DFT results

Ba₂BiHfO₆ in I4/m
functional: r2SCAN
plasma frequency: 2.58 eV
Fermi-surface rms average of v_F: 3.99 ×10⁵ m/s
resistivity–mean free path product (ρλ): 30.1 ×10⁻¹⁶ Ω m²
minimum plasma energy ħω_p: 2.48 eV
maximum plasma energy ħω_p: 2.76 eV
ρλ product along the best axis: 26.3 ×10⁻¹⁶ Ω m²

C₃₆H₃₀Cl₄O₂P₂Ti in P-1
functional: r²SCAN+rVV10
P 3p electron count per atom (filled states): 1.8
occupied P 3p band center relative to the valence band maximum: -5.57 eV
O 2p electron count per atom (filled states): 4.9
occupied O 2p band center relative to the valence band maximum: -3.77 eV
Cl 3p electron count per atom (filled states): 5.5
occupied Cl 3p band center relative to the valence band maximum: -1.17 eV